The recoil ejection of Cl from the surface of (100) face of silicon, 2×1 reconstructed and covered with one hydrogen per dimer atom, after 6.8 hydrogen atoms per square nanometer are swapped for chlorine (T = 0 K, cell area A = 1.18 nm², outward recoil ⊥ surface, outermost Cl bound to 1 surface Si) was studied in r2SCAN molecular dynamics (remark: this method missed its lab check on differences between elements' cohesive energies; from the kinematics of one elastic head-on hit from behind, so not a sputtering threshold), where its incident He ion energy E_i at which T_max reaches the recoil threshold equals 13.8 eV, its incident Ne ion energy E_i at which T_max reaches the recoil threshold equals 5.43 eV, its incident Ar ion energy E_i at which T_max reaches the recoil threshold equals 5.04 eV, its incident Kr ion energy E_i at which T_max reaches the recoil threshold equals 6.01 eV, its incident Xe ion energy E_i at which T_max reaches the recoil threshold equals 7.50 eV and its minimum incident electron energy to transfer the threshold recoil energy equals 75.6 keV.
The recoil ejection of O from the surface of amorphous SiO2 with 4.1 Si-CH3 per nm² (outward normal impulse on the oxygen atom, bound to the surface via 2 silicon neighbors and recessed 1.86 Å from the highest atom, 1.45 nm² simulation cell at 0 K) was studied in r2SCAN molecular dynamics (remark: not checked against measurements; a learned potential made the glass; from the kinematics of one elastic head-on hit from behind, so not a sputtering threshold), where its incident He ion energy E_i at which T_max reaches the recoil threshold equals 16.0 eV, its incident Ne ion energy E_i at which T_max reaches the recoil threshold equals 10.4 eV, its incident Ar ion energy E_i at which T_max reaches the recoil threshold equals 12.5 eV, its incident Kr ion energy E_i at which T_max reaches the recoil threshold equals 19.0 eV, its incident Xe ion energy E_i at which T_max reaches the recoil threshold equals 26.4 eV and its minimum incident electron energy to transfer the threshold recoil energy equals 69.8 keV.
The recoil ejection of Ge from the surface of bare Ge(111), with adatoms and rest atoms (2×2) (kick along the outward normal to the Ge atom, which has 3 Ge-Ge bonds to the surface and lies 0.73 Å below the highest atom, 1.66 nm² cell at 0 K) was studied in r2SCAN molecular dynamics (remark: this method missed its lab check on differences between elements' cohesive energies; from the kinematics of one elastic head-on hit from behind, so not a sputtering threshold), where its incident He ion energy E_i at which T_max reaches the recoil threshold equals 29.9 eV, its incident Ne ion energy E_i at which T_max reaches the recoil threshold equals 8.70 eV, its incident Ar ion energy E_i at which T_max reaches the recoil threshold equals 6.47 eV, its incident Kr ion energy E_i at which T_max reaches the recoil threshold equals 5.95 eV, its incident Xe ion energy E_i at which T_max reaches the recoil threshold equals 6.46 eV and its minimum incident electron energy to transfer the threshold recoil energy equals 168 keV.
Within r2SCAN molecular dynamics, the recoil ejection of Cl from the surface of initially clean Mo(110) surface with Cl at a coverage of 3.6 × 10¹⁴ cm⁻² (Cl knocked outward at 0° to the surface normal, no atom higher, 3 Cl-Mo bonds to the substrate, 0.84 nm² supercell at 0 K) (remark: this method missed its lab check on differences between elements' cohesive energies; from the kinematics of one elastic head-on hit from behind, so not a sputtering threshold) is found to have an incident He ion energy E_i at which T_max reaches the recoil threshold of 12.6 eV, an incident Ne ion energy E_i at which T_max reaches the recoil threshold of 4.96 eV, an incident Ar ion energy E_i at which T_max reaches the recoil threshold of 4.61 eV, an incident Kr ion energy E_i at which T_max reaches the recoil threshold of 5.49 eV, an incident Xe ion energy E_i at which T_max reaches the recoil threshold of 6.86 eV and a minimum incident electron energy to transfer the threshold recoil energy of 69.4 keV.